{"formula": "MoVS4", "sg": "P-6m2", "xc": "LDA", "electronic density of states near the Fermi level (within about 0.4 eV) [states/eV per atom]": 0.376, "spin polarization around the Fermi energy [%]": -8.34, "maximum atom-resolved spin moment [μB]": 0.395}
{"formula": "Ge2SSe3", "case": "neutral Se vacancy (V_Se) (site 1 of 3) in a sheet, simulation box of 36 atoms", "xc": "r2SCAN", "electronic density of states near the Fermi level (within about 0.4 eV) [states/eV per atom]": 0.184}
{"formula": "tetragonal MoReO6", "sg": "P4/mmm", "xc": "r2SCAN", "electronic density of states near the Fermi level (within about 0.4 eV) [states/eV per atom]": 0.155}
{"formula": "tetragonal Cd2Hg2Lu3Eu", "sg": "P-4m2", "xc": "SCAN", "electronic density of states near the Fermi level (within about 0.4 eV) [states/eV per atom]": 0.959, "spin polarization around the Fermi energy [%]": 42.66, "maximum atom-resolved spin moment [μB]": 6.624}
{"formula": "Cr3Si-type PtTi3", "case": "substitutional Mg on the Ti site (Mg_Ti), 1 of 24 replaced", "xc": "PBEsol", "electronic density of states near the Fermi level (within about 0.4 eV) [states/eV per atom]": 1.144}
{"formula": "hexagonal MoNbS2Se2", "sg": "P-6m2", "case": "substitutional In on the Nb site (In_Nb), 1 of 4 replaced", "xc": "RPBE", "electronic density of states near the Fermi level (within about 0.4 eV) [states/eV per atom]": 0.326}
{"formula": "tetragonal PbZnPdRu", "sg": "P4mm", "xc": "PBEsol", "electronic density of states near the Fermi level (within about 0.4 eV) [states/eV per atom]": 0.487}
{"formula": "IrTe2", "sg": "P-3m1", "xc": "PBE+D3(BJ)", "electronic density of states near the Fermi level (within about 0.4 eV) [states/eV per atom]": 0.520}
{"formula": "trigonal C2As2Te", "sg": "P-3m1", "xc": "LDA", "electronic density of states near the Fermi level (within about 0.4 eV) [states/eV per atom]": 0.236}
{"formula": "trigonal NbTa2C3", "sg": "P-3m1", "xc": "LDA", "electronic density of states near the Fermi level (within about 0.4 eV) [states/eV per atom]": 0.313}
{"formula": "L12 FePd3", "sg": "Pm-3m", "case": "neutral antisite Pd on the Fe sublattice (Pd_Fe), simulation box of 32 atoms", "xc": "PBEsol", "electronic density of states near the Fermi level (within about 0.4 eV) [states/eV per atom]": 0.970, "spin polarization around the Fermi energy [%]": -39.55, "total spin magnetic moment of the cell [μB]": 30.49, "maximum atom-resolved spin moment [μB]": 3.334}
{"formula": "hexagonal Nb3CoS6", "sg": "P6_322", "xc": "PBEsol", "electronic density of states near the Fermi level (within about 0.4 eV) [states/eV per atom]": 0.495}
{"formula": "orthorhombic columbium carbide", "sg": "Immm", "xc": "PBE", "electronic density of states near the Fermi level (within about 0.4 eV) [states/eV per atom]": 0.360}
{"formula": "orthorhombic chromium monoboride", "case": "substitutional P on the B site (P_B), 1 of 12 replaced", "xc": "AM05", "electronic density of states near the Fermi level (within about 0.4 eV) [states/eV per atom]": 0.696}
{"formula": "TiSnSe4", "sg": "P21/m", "xc": "PBE+D3(BJ)", "electronic density of states near the Fermi level (within about 0.4 eV) [states/eV per atom]": 0.285}
{"formula": "tetragonal AlCuTi2", "sg": "P4/mmm", "case": "neutral antisite Cu on the Al sublattice (Cu_Al), simulation box of 32 atoms", "xc": "r2SCAN", "electronic density of states near the Fermi level (within about 0.4 eV) [states/eV per atom]": 0.974}
{"formula": "trigonal PtSSe", "sg": "P-3m1", "case": "neutral S self-interstitial (S_i), simulation box of 24 atoms", "xc": "PBE+D3(BJ)", "electronic density of states near the Fermi level (within about 0.4 eV) [states/eV per atom]": 0.180}
{"formula": "SnVSe2S2", "case": "free-standing 2D crystal", "xc": "LDA", "remark": "doubtful: the average over energy may be far from the value at the Fermi level itself, and can even change the other way", "electronic density of states near the Fermi level (within about 0.4 eV) [states/eV per atom]": 0.467}
{"formula": "hexagonal WTaN2", "sg": "P-6m2", "xc": "PBEsol", "electronic density of states near the Fermi level (within about 0.4 eV) [states/eV per atom]": 0.386}
{"formula": "monoclinic WCrNb5TiC4", "sg": "Pm", "xc": "r2SCAN", "electronic density of states near the Fermi level (within about 0.4 eV) [states/eV per atom]": 0.457}
{"formula": "hexagonal Ba3C", "sg": "P6_3/mcm", "case": "substitutional Zr on the Ba site (Zr_Ba), 5.56% Zr substitution", "xc": "PBE", "electronic density of states near the Fermi level (within about 0.4 eV) [states/eV per atom]": 0.954}
{"formula": "AuCu3-type In3Y", "sg": "Pm-3m", "xc": "PBEsol", "remark": "doubtful", "electronic density of states near the Fermi level (within about 0.4 eV) [states/eV per atom]": 0.383}
{"formula": "rhombohedral WSiC2", "sg": "R3m", "xc": "optB88-vdW", "electronic density of states near the Fermi level (within about 0.4 eV) [states/eV per atom]": 0.405}
{"formula": "orthorhombic Ti3HfN4", "sg": "Cmmm", "xc": "r2SCAN", "electronic density of states near the Fermi level (within about 0.4 eV) [states/eV per atom]": 0.408}